| Formula | System | Method | Shortest non-bonded adsorbate P to surface N distance [angstrom] | Largest adsorption-induced change in P-H bond length [angstrom] |
|---|---|---|---|---|
| AlN(10-10) with one NH2 on each top Al and one H on each top N, with adsorbed PH3 | coverage 1.08 per nm², intact | r2SCAN+rVV10 | 3.33 | 0.005 |